Simulation summary

Formula & Space group & Theory & Result \\
\hline
Na$_3$LiBe$_2$F$_8$ & No. 15 & PBEsol, of the electrons alone, at long wavelengths & refractive index 1.385; birefringence 0.001 \\
NaCaNi$_2$N$_2$ & No. 115 & r2SCAN & phonon-limited resistivity at 300 K along the best direction 2.30 μΩ cm; ratio of the highest to the lowest resistivity by direction 131.76; phonon-limited resistivity at 77 K by Ziman's formula in r2SCAN 0.26 μΩ cm; rise of the phonon-limited resistivity with temperature at 300 K in r2SCAN 0.48 % per K; Drude lifetime of the electrons at 300 K in r2SCAN 68.1 fs; plasma energy in r2SCAN 4.57 eV \\